First-principles data

Formula  System  Theory  Remark  Computed energy band gap (counting any defect levels) [eV]
rock-salt AlN doped with 4.17 at.% Cr (cation basis)  stress-free, one quasi-random Al46Cr2N48 cell  r²SCAN+rVV10  the same calculation in HSE06 missed its lab check  3.27
monoclinic (P21/c) Hf0.5Zr0.5O2 with Mg on 6.25% of the cation sites and compensating vacancies on 3.12% of the O sites  clamped to the polar phase's (001) plane at +2% biaxial strain, in its own lowest orientation, one quasi-random Hf15Zr15Mg2O62 cell  HSE06 on r²SCAN+rVV10 geometries  not checked against measurements  5.25
Sc-substituted wurtzite AlN (27.1% cation-site substitution)  (0001) film at -1% biaxial strain, one quasi-random Al35Sc13N48 cell  r²SCAN+rVV10  the same calculation in HSE06 missed its lab check  4.03
O-doped layered hexagonal Ga0.75Sc0.25N, held flat, with O on 6.25% of anion sites and 2.08% of cation sites vacant for compensation  stress-free, one quasi-random Ga35Sc12N45O3 cell  HSE06 on r²SCAN+rVV10 geometries  this method missed its lab check  2.88